Calculated properties

Sc4SiTe3 (R-3m) by r2SCAN+rVV10 => bulk modulus 70 GPa